compound; symmetry; system; functional; result
Au2Ag3; -; thin film exposing the (0001) face, parent-cubic {111} orientation, thickness of about 12 Å, with replacement of the outermost silver by lithium; PBEsol; average nearest-neighbor distance 2.653 angstrom
HfPd2P2; P-3m1, #164; (11-20) face, thickness t = 7.8 Å; r2SCAN; "average nearest-neighbor distance 2.387 angstrom; extent of the slab's atomic coordinates along the surface normal 5.965 angstrom; shortest nearest-neighbor distance 2.303 angstrom"
La2S3; C2/m, #12; (010) face, thickness t = 18.9 Å; HSE06; "average nearest-neighbor distance 2.808 angstrom; extent of the slab's atomic coordinates along the surface normal 16.67 angstrom; shortest nearest-neighbor distance 2.727 angstrom"
Ti2Zn5Si; Pbam, #55; (100) face, thickness t = 13.7 Å; PBEsol; "average nearest-neighbor distance 2.566 angstrom; extent of the slab's atomic coordinates along the surface normal 13.17 angstrom; shortest nearest-neighbor distance 2.472 angstrom"